DFT results

CH3CH(CH3)CH3 adsorbed on the Al/Ru termination of RuAl(110)
functional: detailed balance with unit sticking on optB88-vdW//rev-vdW-DF2
remark: the same calculation in rev-vdW-DF2 missed its lab check on binding energies
log10 of the desorption rate constant in s⁻¹ (200 °C): 8.9
log10 of the desorption rate constant in s⁻¹ (300 °C): 10.0
log10 of the desorption rate constant in s⁻¹ (400 °C): 10.7